DFT results

crystal, case, method, remark, only stable charge state within the gap of amorphous InGaZnO4 [e]
an O vacancy with added 2 H near the interface of amorphous Al2O3 on amorphous InGaZnO4, 2.0 Å into the amorphous Al2O3 from interface 1, HSE06, one site in one model; shallow levels aren't counted; the passivant doesn't stay bonded at the defect; includes a wider rearrangement of the stack; its depth differs with its charge, 4
hydrogen interstitial near the heterointerface of an amorphous SiO2 film on amorphous InGaZnO4, "1.9 Å deep in the amorphous InGaZnO4 measured from interface #2, number of bonds: 1 to O for charge +1 e, 1 to Zn for charge -1 e", TASK, one site in one model; shallow levels aren't counted, 1